r2SCAN predicts that the (10-10) facet of Pd<sub>4</sub>Cu<sub>3</sub>Ga<sub>2</sub> (No. 164) (thickness t = 7.2 Å) has an electronic DOS in a window of about ±0.2 eV centered on the Fermi energy of 0.349 states/eV per atom.

rVV10 gives the (100) facet of tantalum diboride (TaB<sub>2</sub>) (No. 141) (thickness t = 9.5 Å) an electronic DOS in a window of about ±0.2 eV centered on the Fermi energy of 0.246 states/eV per atom.

HSEsol gives GdRu2B2 (Fddd) an electronic DOS in a window of about ±0.2 eV centered on the Fermi energy of 0.251 states/eV per atom, a spin polarization near E<sub>F</sub> of 12.00 % and a maximum site-projected spin moment of 7.065 μ_B.

PBEsol predicts that the (10-10) facet of MgHf<sub>2</sub>Pt<sub>4</sub>Zn (No. 166) (thickness t = 5.2 Å) (remark: doubtful) has an electronic DOS in a window of about ±0.2 eV centered on the Fermi energy of 0.455 states/eV per atom.